First-principles data

Crystal  System  Theory  Remark  Segregation-induced change in GB specific resistance [fΩ m²]  Resistance-area product [fΩ m²]  Mean reflection coefficient for electrons [%]  Landauer conductance per unit area [×10¹⁵ S/m²]
Sn at the Σ5 (001) twist grain boundary in fcc Ir  substituting for Ir, 2.71 solute atoms per nm²  r2SCAN + Landauer transport  this method missed its lab check on pure metals' clean boundaries; may not be converged  0.32  0.924  65.2  0.7056
Mg solute at the Σ = 7 (111) twist boundary in face-centred cubic Cu  substitutional at Cu site, 2.58 solute atoms/nm²  PBEsol + Landauer transport  the same calculation in r2SCAN missed its lab check on pure metals' clean boundaries; the solute changed the boundary's structure; may not be converged  0.006  0.112  11.1  0.9915
Mo at the Σ3 (112)[11̄0] CTB in BCC W  substitutional at W site, 2.71 solute atoms/nm²  LAK + Landauer transport  the same calculation in r2SCAN missed its lab check on pure metals' clean boundaries; may not be converged  0  1.10  44.6  0.4050
Sn at the Σ11 (113)[1-10] symmetric tilt grain boundary in bcc Mo  substituting for Mo, 1.01 solute atoms per nm²  LAK + Landauer transport  the same calculation in r2SCAN missed its lab check on pure metals' clean boundaries; may not be converged; the boundary changed form in its last relaxation  0.005  0.915  51.8  0.5662
Zn substituting for Ti at the (131) twin boundary in C54 TiSi₂  1.37 solutes/nm², a < b < c setting  r2SCAN + Landauer transport  this method missed its lab check on pure metals' clean boundaries; may not be converged  0.14  2.08  56.4  0.2716
RuAl (CsCl prototype) with Ru replaced by Mn at the Σ5 [001](210) STGB  GB solute coverage = 2.51 atoms nm⁻²  r2SCAN + Landauer transport  this method missed its lab check on pure metals' clean boundaries; what a magnetic solute adds depends strongly on the functional; may not be converged  0.34  2.15  74.2  0.3451
Ni impurity in a Σ5(001) twist boundary of FCC Rh  substitutional at Rh site, 1.38 solute atoms/nm²  PBEsol + Landauer transport  the same calculation in r2SCAN missed its lab check on pure metals' clean boundaries; what a magnetic solute adds depends strongly on the functional; the functionals differ on the solute's moment; may not be converged; its magnetic state is unsure  0.017  0.438  50.9  1.162